Calculations on P_Si at the (114)[1-10] symmetric tilt grain boundary in C11b WSi2 (most compressed Si substitutional site, solute coverage 1/0.82 nm⁻²) with DFT-r2SCAN (remark: not checked against measurements) yield an E_seg relative to a substitutional site in bulk WSi2 (negative if bound) of -0.19 eV.

Calculations on perovskite BaZrO3 with 1 La for Ba and 1 N for O in 8 formula units (lowest arrangement found, stress-free, space group P1, pseudocubic axes a ≤ b ≤ c) with DFT-PBEsol (remark: not checked against measurements; functionals disagree on whether it's polar; the cell is polar, so this may be a frozen ferroelectric's response; includes local shifts around the defects) yield an ionic polarization P_ion (nominal charges) of 6.1 μC/cm².

Calculations on an O atom (neighbours Zn at 2.01 Å (which has 4 O), Zn at 2.02 Å (4 O), In at 2.17 Å (5 O), In at 2.36 Å (5 O); 2.58 Å from the defect) at an O vacancy (charge +2; the missing O was bonded to 2 In and 2 Zn; nearest metals In at 2.4 Å, In at 2.5 Å, Zn at 2.5 Å, Zn at 2.9 Å and Zn at 2.9 Å) in amorphous In-Zn oxide (In:Zn = 1:3) (1 eV broadening, energy scale calibrated to ZnO's measured peak) with r²SCAN with a full core hole (remark: not checked against measurements; a learned potential made the glass) yield an O K-edge σ_abs at peak 1 of 3 of 1.12 Mb, a cross section at the 2nd of 3 maxima in the O K-edge NEXAFS of 0.86 Mb and a σ_abs at the 3rd of 3 O K-edge peaks of 0.40 Mb.

With DFT-HSE06, we obtain for Ti on C's site in C (Fd-3m) (charge +1, spin 1/2, about C1 symmetry, nucleus: C with 4 C at 1.48 to 1.57 Å, 2.68 Å from the atom with the most spin) a ¹³C hyperfine A-tensor eigenvalue closest to zero of 7.34 MHz, an intermediate-magnitude principal value of the ¹³C hyperfine tensor of 7.58 MHz, an A(¹³C) principal value (largest in magnitude) of 9.46 MHz and a core contribution to A_iso(¹³C) of -0.22 MHz.

Calculations on interstitially incorporated Mn in amorphous Al2O3 (E_F − E_VBM = E_g/2) with DFT-r2SCAN (remark: not checked against measurements; a learned potential made the glass) yield an equilibrium charge state of 2 e.

With rev-vdW-DF2, we obtain for MoO2Cl2 on Mo3Si(110) with Si termination and an O precoverage of 11.8 per nm² (surface cell area 1.35 nm²) (remark: this method missed its lab check on clean surfaces; the surface itself rearranges; the layer rearranges into a higher form than its reference, and a lower one may exist; it may split as it lands; the layer has a lower arrangement that the search missed) an E_ads (negative if bound) of -1.24 eV and a change in E_ads with respect to the pristine surface (positive = less strongly bound) of 1.73 eV.

With r²SCAN molecular dynamics, we obtain for one impact of a neutral 25 eV Ar atom on bare Ge(100), with buckled dimers (p(2×2)) (incident along the normal, on a line that passes 1.00 Å from Ge 1.6 Å below the top and 1.57 Å from Ge 3.0 Å below the top, slab at 0 K, depths below the host's highest atom, negative above it) (remark: one trajectory, not a mean) a projectile depth d(t = 41.8 fs) of 1.03 Å, a projectile depth d(t = 82.2 fs) of 1.72 Å, a projectile depth d(t = 165.6 fs) of 1.28 Å, a projectile depth d(t = 228.6 fs) of -0.26 Å and a projectile depth d(t = 300.6 fs) of -2.52 Å.

With DFT-r2SCAN, we obtain for an O atom (bonded to 1 In and 3 Ga; to 1 In and 2 Ga without the defect; 3.06 Å from the defect) at an O vacancy (charge +2; the missing O was bonded to 3 Ga; nearest metals Ga at 2.1 Å, Ga at 2.3 Å, Ga at 2.7 Å, Ga at 2.7 Å and Ga at 3.8 Å) in amorphous indium gallium oxide with an atomic In:Ga ratio of 1:5 (remark: such values missed their lab check; a learned potential made the glass; the sign means little, as η is near 1) a nuclear quadrupole coupling constant C_Q of ¹⁷O of 2.18 MHz and a quadrupolar asymmetry of 0.98.

Calculations on oxygen vacancy (V_O) close to the interface between amorphous La2O3 and amorphous SiO2 (4.0 Å from interface 2 in a-La2O3, coordinated by 4 La) with DFT-r2SCAN (remark: one site in one model; shallow levels aren't counted; the defect moves or rebonds away from this site; a lower structure may be missing) yield a stable charge state q at E_F = E_V (amorphous La2O3) of 2 e and a q at E_F = E_CBM of amorphous La2O3 of -1 e.

Calculations on a supported Fe5 cluster on the bare (10-10) facet of ZnO in the wurtzite (B4) structure (most stable configuration found, no reaction with the surface) with rev-vdW-DF2 (remark: the same calculation in r2SCAN+rVV10 missed its lab check; rests on an intact structure that is metastable against reacting with the surface) yield an E_3 + E_2 − E_N (adsorbed clusters, N the total number of atoms) of 1.97 eV.

With r²SCAN on HSE06 geometries, we obtain for As on the Si site adjacent to F on the C site (AsSi–FC) in 4H-SiC (P63mc) (4H polytype, charge +1, spin 1/2, on the hexagonal site of Si and the quasi-cubic site of C, about C1 symmetry, nucleus: As with 3 C at 1.96 to 2.00 Å, part of the defect, 3.16 Å from the atom with the most spin) (remark: the isotropic part lacks core polarization; in a test radical the isotropic part was over 25% off the all-electron value) a ⁷⁵As isotropic hyperfine coupling constant a_iso of 816 MHz and an axial component T of the As-75 hyperfine tensor (A∥ = a_iso + 2T) of 23.0 MHz.

With PBEsol + Kubo-Greenwood, we obtain for Ru30W45C25 as a non-crystalline solid (quenched from the melt, no thermal motion) (remark: the same calculation in r2SCAN missed its lab check on glasses; a learned potential made the glass) an electrical resistivity in the T → 0 limit of 151 μΩ·cm.

Calculations on Cr on the Ga site (CrGa) in Al3GaP4 (P-43m) (ordered alloy) with DFT-r2SCAN yield a Cr local moment for q = -1 (PAW sphere) of 3.18 μ_B and a Cr local moment for q = -2 (PAW sphere) of 3.48 μ_B.

Calculations on interstitial Be (Be_i) in rutile GeO2 (ground-state configuration along the migration path) with DFT-r2SCAN (remark: not checked against measurements) yield an algebraically smallest eigenvalue of P_ij, the elastic dipole tensor, in the +2 charge state with E_F at the valence-band edge (positive if the crystal expands) of 7.5 eV, an elastic dipole P_mid (intermediate eigenvalue, positive for outward expansion of the crystal), charge +2, E_F = VBM of 11.6 eV and a largest principal value of the elastic dipole tensor in charge state +2 with the Fermi level at the VBM (positive for lattice expansion) of 11.6 eV.

With optB86b-vdW on r²SCAN geometries, we obtain for vanadium diffusion by exchange with a vacancy in AlSc (Pm-3m) (substituting for Sc, as a complex with a vacant Sc site) (remark: the same calculation in r2SCAN missed its lab check; the whole cell distorts, so it may depend on the cell's size; an upper bound) an activation energy for diffusion with a frozen-in vacancy concentration of 1.32 eV.

Calculations on the aqueous oxidation of the Si-Si bond of SiH-Si at a corner of a ten-atom cage cut from silicon and capped with H, as on a (111) face (a cluster model of silicon) by H2O2 with HF (3 further explicit waters, etchant at 1 mol/L, its parts already together, one-step oxidation) with ωB97M-V/SMD//B3LYP-D4 (remark: this method missed its lab check) yield an E_el(reactant complex) − E_el(separated reactants) of -24.9 kJ mol⁻¹, an electronic energy of the transition state relative to the separated reactants (2 Si-O bonds form, Si-Si breaks, O-O breaks and 4 H transfers) of 86.3 kJ/mol and an electronic energy of the product complex relative to the isolated reactants of -494.9 kJ mol⁻¹.

With DFT-r2SCAN, we obtain for extra O atom at an interstitial site near the amorphous Al2O3/amorphous SiO2 interface (4.7 Å into amorphous Al2O3 from interface 1, bonded to 2 Al + 1 O at charge +1 and to 3 Al at charge -2, E_F at the VBM of amorphous Al2O3, vs O2 molecules) (remark: one site in one model; includes a wider rearrangement of the stack; the defect moves or rebonds away from this site; not converged with the cell's size; its depth differs with its charge; not checked against measurements) an E_form(q = -2) of 2.32 eV.

With DD-PBE0 on HSE06 geometries, we obtain for Al on Si's site next to a vacancy of O in ZrSiO4 (I41/amd) (charge 0, spin 1/2, about Cs symmetry) a total spin population on the Al atoms of 0.40 electrons, a total spin population on the O atoms of 0.30 electrons, a total spin population on the Si atoms of 0.01 electrons and a total spin population on the Zr atoms of 0.30 electrons.

With rev-vdW-DF2, we obtain for the band of the Si-O stretch of OH bonded to Hf and Si (one mode per cell) at the reacting site after the step Ge-O-H* + Hf(NMe2)4 → Ge-O-Hf(NMe2)3* + HNMe2 (earlier: GeCl4 binds at O-H and loses Cl as HCl, then H2O replaces the grafted group's Cl with OH, releasing HCl (three times)) on hydroxylated (101) face of α-cristobalite SiO2 with 4.9 OH nm⁻² present as single silanols (cell area 1.6 nm²) (remark: the product may have lower forms) an average length of the bonds undergoing the stretching vibration of 1.665 Å.

With DFT-r2SCAN, we obtain for an O atom (bonded to 3 In; to 4 In without the defect; 2.67 Å from the defect) at interstitial H (charge -1; as a hydroxyl; nearest metals In at 2.3 Å, In at 2.4 Å, In at 2.7 Å, In at 2.9 Å and In at 2.9 Å) in amorphous indium gallium oxide with an atomic In:Ga ratio of 3:1 (remark: such values missed their lab check; a learned potential made the glass; metals trap two of the electrons, and in HSE06 such forms are almost never as stable as charge +1) a nuclear quadrupole coupling constant C_Q of ¹⁷O of 3.63 MHz and a quadrupolar asymmetry of 0.71.

With transition-state theory on r²SCAN+rVV10, we obtain for the reaction Si-Si + CH3OH → Si-OCH3 + H-Si of one molecule with one Si-Si bond in hydrogenated amorphous silicon carbide (SiC:H) with 42% H (modelled as Si40C44H60) (at one 2.4 Å bond picked for a low transition state and for a low product, with the attacked Si bonded to 3 C and 1 Si, and the leaving Si to 3 C and 1 Si at angles of 96°, 101° and 118° to the bond) (remark: not checked against measurements; the glass is a bond-switching model; may be several orders of magnitude too high; no tunnelling or back reaction) a common logarithm of the rate constant in s⁻¹ at T = 25 °C, given a molecule neighboring the bond of -13.8 and a log10 of the reaction rate per bond in s⁻¹ at 25 °C, in equilibrium with the gas at 1 bar of -14.6.

With DFT-r2SCAN, we obtain for Au migration by the interstitial mechanism in NiSi2 (Fm-3m) a net atomic charge of Au from Bader analysis, lowest-energy state of -0.72 e, a magnetic moment of Au in the lowest-energy state of 0 μ_B, a ground-state relaxation volume of 20.1 Å³, a shortest Au-Si distance in the lowest-energy state of 2.49 Å and a shortest Au-Ni distance in the lowest-energy state of 2.52 Å.

Calculations on a surface Ti atom (bonded to H and 8 Si, and to C of the adsorbate; level with the adsorbate-free surface's top heavy atom; one of 2 alike) beside intact adsorbed Ta(NMe2)5 on bare C54-TiSi2(001) (coverage 0.64 per nm²) with r²SCAN+rVV10 (remark: the thin slab distorts; the surface is metastable, as it has a lower form; at best metastable, as a reacted form is lower) yield a bond distance R(Ti–H) of 2.20 Å, a distance from Ti to its nearest bonded Si neighbour of 2.54 Å, a distance from Ti to its farthest bonded Si neighbor of 2.90 Å and a Ti–C(ads) bond length of 2.72 Å.

With HSE06 on r²SCAN geometries, we obtain for a Zn atom (bonded to 5 O; 3.48 Å from the defect) at interstitial H (charge -1; as H on metal; nearest metals Zn at 1.6 Å, Ga at 1.8 Å, Zn at 2.4 Å, Ga at 3.0 Å and Zn at 3.1 Å) in amorphous gallium zinc oxide with an atomic Ga:Zn ratio of 1:1 (remark: such values missed their lab check; a learned potential made the glass; usually not the lowest form at this charge) a C_Q(⁶⁷Zn) of -21.1 MHz.